DFT results

* sapphire (aluminum oxide), C atom occupying an O lattice site, overall spin moment 1 μB when the defect charge is +1, 2 μB when it is 0: DD-r2SCAN (remark: one charge is never the lowest (negative U); a lower electronic state was found; one vibration describes it poorly; such values missed their lab check) Huang Rhys factor (charge +1, from the geometry of charge 0) 23, effective phonon energy (charge +1, along the +1/0 configuration coordinate) 78 meV, Huang Rhys factor (charge 0, from the geometry of charge +1) 95, effective phonon energy (charge 0, along the +1/0 configuration coordinate) 55 meV
* α-quartz germania, vacant Ge site, total magnetic moment 0 μB for q = -2 and 1 μB for q = -3, metastable configuration at q = -2: HSE06 hybrid DFT (remark: a lower electronic state was found; one charge is never the lowest (negative U); an unsure charge correction; one vibration describes it poorly; such values missed their lab check) Huang Rhys factor (charge -2, from the geometry of charge -3) 85, effective phonon energy (charge -2, along the -2/-3 configuration coordinate) 52 meV, effective phonon energy (charge -3, along the -2/-3 configuration coordinate) 20 meV
* monoclinic HfO2 (P21/c), Lu on Hf's site next to Lu on Hf's site, net spin 0 μB at charge 0 and 1 μB at charge -1, in a metastable form at charge -1: HISS (remark: one charge is never the lowest (negative U); one vibration describes it poorly; from an extrapolated curve; such values missed their lab check) Huang Rhys factor (charge 0, from the geometry of charge -1) 59
* beta-silicon nitride (P6_3/m, #176), Al–O defect pair (Al_Si–O_N), on N bonded to 3 Si at 1.73 Å on average, magnetization 0 μB per cell at charge 0 and 1 μB per cell at charge -1: DD-r2SCAN (remark: one charge is never the lowest (negative U); one vibration describes it poorly; such values missed their lab check) Huang Rhys factor (charge 0, from the geometry of charge -1) 50, effective phonon energy (charge 0, along the 0/-1 configuration coordinate) 68 meV, effective phonon energy (charge -1, along the 0/-1 configuration coordinate) 39 meV, emission width at 0 K (hole capture at charge -1) 0.59 eV
* beta-gallium(III) oxide, S–vacancy defect pair (S_O–Va_O), O sites with 3 Ga ligands, mean bond length 1.91 Å, and 3 Ga ligands, mean bond length 1.91 Å, net spin moment 0 μB when the charge is +2 and 1 μB when it is +1, metastable geometry at charge +2: DD-r2SCAN (remark: one charge is never the lowest (negative U); one vibration describes it poorly; from an extrapolated curve; such values missed their lab check) Huang Rhys factor (charge +1, from the geometry of charge +2) 74
* alpha-quartz silica (P3_221, #154), Ge–Zr defect pair (Ge_Si–Zr_Si), overall spin moment 0 μB when the defect charge is 0, 1 μB when it is -1: HISS (remark: the same atoms are lower as another defect; the pair isn't bound at some charges; one vibration describes it poorly; such values missed their lab check) Huang Rhys factor (charge 0, from the geometry of charge -1) 160, effective phonon energy (charge 0, along the 0/-1 configuration coordinate) 20 meV, effective phonon energy (charge -1, along the 0/-1 configuration coordinate) 23 meV, emission width at 0 K (hole capture at charge -1) 0.66 eV
* cubic yttria (Ia-3, #206), Ge atom occupying an Y lattice site, on Y bonded to 6 O at 2.28 Å on average, magnetization 0 μB per cell at charge +1 and 1 μB per cell at charge 0: HISS (remark: one charge is never the lowest (negative U); one vibration describes it poorly; from an extrapolated curve; such values missed their lab check) Huang Rhys factor (charge 0, from the geometry of charge +1) 69
* IGZO (P2/m, #10), N–Si defect pair (N_O–Si_Ga), cation-ordered model, O sublattice site surrounded by 2 Ga + 2 Zn at 2.03 Å on average, spin moment 0 μB at charge +2 and 1 μB at charge +1, higher-energy local minimum at charge +2: r2SCAN meta-GGA (remark: one charge would lose its carrier to a band; one vibration describes it poorly; from an extrapolated curve; such values missed their lab check) Huang Rhys factor (charge +2, from the geometry of charge +1) 9.8, Huang Rhys factor (charge +1, from the geometry of charge +2) 130
* gallium arsenide, Zn–vacancy defect pair (Zn_Ga–Va_As), overall spin moment 1 μB when the defect charge is -1, 0 μB when it is -2: r2SCAN meta-GGA (remark: one charge is never the lowest (negative U); one vibration describes it poorly; such values missed their lab check) Huang Rhys factor (charge -1, from the geometry of charge -2) 41, effective phonon energy (charge -1, along the -1/-2 configuration coordinate) 8 meV, Huang Rhys factor (charge -2, from the geometry of charge -1) 35, effective phonon energy (charge -2, along the -1/-2 configuration coordinate) 13 meV, emission width at 0 K (hole capture at charge -2) 0.11 eV
* hexagonal lanthana, Sn atom occupying a La lattice site, total magnetic moment 0 μB for q = +1 and 1 μB for q = 0, metastable configuration at q = 0: HISS (remark: one charge is never the lowest (negative U); one vibration describes it poorly; such values missed their lab check) Huang Rhys factor (charge +1, from the geometry of charge 0) 69, effective phonon energy (charge +1, along the +1/0 configuration coordinate) 33 meV, effective phonon energy (charge 0, along the +1/0 configuration coordinate) 23 meV
* diamond cubic Si (Fd-3m), Bi on Si's site next to Sb on Si's site, net spin 1 μB at charge +1 and 0 μB at charge 0: r2SCAN meta-GGA (remark: it has rearranged away from the named sites; the pair isn't bound at some charges; one vibration describes it poorly; such values missed their lab check) Huang Rhys factor (charge +1, from the geometry of charge 0) 45, effective phonon energy (charge +1, along the +1/0 configuration coordinate) 8 meV, effective phonon energy (charge 0, along the +1/0 configuration coordinate) 7 meV, emission width at 0 K (hole capture at charge 0) 0.10 eV
* bixbyite indium(III) oxide, N at an interstitial site, overall spin moment 1 μB when the defect charge is +2, 2 μB when it is +1: HSE06 hybrid DFT (remark: one vibration describes it poorly; from an extrapolated curve; such values missed their lab check) Huang Rhys factor (charge +2, from the geometry of charge +1) 37, Huang Rhys factor (charge +1, from the geometry of charge +2) 55
* copper(I) oxide (Pn-3m, #224), H at an interstitial site, total magnetic moment 0 μB for q = +1 and 1 μB for q = 0, metastable configuration at q = 0: r2SCAN meta-GGA (remark: one vibration describes it poorly; from an extrapolated curve; such values missed their lab check) Huang Rhys factor (charge 0, from the geometry of charge +1) 38
* rhombohedral LAO (R-3c, #167), H at an interstitial site, overall spin moment 1 μB when the defect charge is 0, 0 μB when it is -1: HSE06 hybrid DFT (remark: one charge is never the lowest (negative U); one vibration describes it poorly; such values missed their lab check) Huang Rhys factor (charge 0, from the geometry of charge -1) 26, effective phonon energy (charge 0, along the 0/-1 configuration coordinate) 47 meV, Huang Rhys factor (charge -1, from the geometry of charge 0) 40, effective phonon energy (charge -1, along the 0/-1 configuration coordinate) 48 meV, emission width at 0 K (hole capture at charge -1) 0.47 eV
* zinc-blende ZnSe (F-43m), P on Se's site, net spin 0 μB at charge +1 and 1 μB at charge 0: DD-r2SCAN (remark: one vibration describes it poorly; from an extrapolated curve; such values missed their lab check) Huang Rhys factor (charge +1, from the geometry of charge 0) 30
* HZO (Pc, #7), Ge atom occupying a Hf lattice site, overall spin moment 0 μB when the defect charge is 0, 1 μB when it is -1: r2SCAN meta-GGA (remark: one charge is never the lowest (negative U); one vibration describes it poorly; from an extrapolated curve; such values missed their lab check) Huang Rhys factor (charge -1, from the geometry of charge 0) 54
* wurtzite beryllium oxide, B atom occupying a Be lattice site, overall spin moment 0 μB when the defect charge is -1, 1 μB when it is -2: DD-r2SCAN (remark: it has rearranged away from the named sites; one charge is never the lowest (negative U); one vibration describes it poorly; such values missed their lab check) Huang Rhys factor (charge -1, from the geometry of charge -2) 41, effective phonon energy (charge -1, along the -1/-2 configuration coordinate) 61 meV, effective phonon energy (charge -2, along the -1/-2 configuration coordinate) 55 meV, emission width at 0 K (hole capture at charge -2) 0.75 eV
* cubic diamond (carbon), B–H defect pair (B_C–H_i), overall spin moment 0 μB when the defect charge is 0, 1 μB when it is -1: r2SCAN meta-GGA (remark: the pair isn't bound at some charges; one vibration describes it poorly; such values missed their lab check) Huang Rhys factor (charge 0, from the geometry of charge -1) 8.7, effective phonon energy (charge 0, along the 0/-1 configuration coordinate) 165 meV, effective phonon energy (charge -1, along the 0/-1 configuration coordinate) 142 meV
* zinc oxide, Au atom occupying a Zn lattice site, overall spin moment 0 μB when the defect charge is +1, 1 μB when it is 0: DD-r2SCAN (remark: a lower electronic state was found; one vibration describes it poorly; such values missed their lab check) Huang Rhys factor (charge +1, from the geometry of charge 0) 29, effective phonon energy (charge +1, along the +1/0 configuration coordinate) 39 meV, Huang Rhys factor (charge 0, from the geometry of charge +1) 47, effective phonon energy (charge 0, along the +1/0 configuration coordinate) 41 meV
* germanium, Bi–P defect pair (Bi_Ge–P_Ge), overall spin moment 1 μB when the defect charge is +1, 0 μB when it is 0: HISS (remark: one charge is never the lowest (negative U); it has rearranged away from the named sites; one vibration describes it poorly; such values missed their lab check) Huang Rhys factor (charge +1, from the geometry of charge 0) 41, effective phonon energy (charge +1, along the +1/0 configuration coordinate) 17 meV, Huang Rhys factor (charge 0, from the geometry of charge +1) 26, effective phonon energy (charge 0, along the +1/0 configuration coordinate) 16 meV, emission width at 0 K (electron capture at charge +1) 0.09 eV
* wurtzite AlN (P63mc), Mg on Al's site next to interstitial H, net spin 0 μB at charge 0 and 1 μB at charge -1, in a metastable form at charge -1: DD-r2SCAN (remark: one charge is never the lowest (negative U); one vibration describes it poorly; such values missed their lab check) Huang Rhys factor (charge 0, from the geometry of charge -1) 20, effective phonon energy (charge 0, along the 0/-1 configuration coordinate) 203 meV, effective phonon energy (charge -1, along the 0/-1 configuration coordinate) 76 meV, emission width at 0 K (hole capture at charge -1) 0.93 eV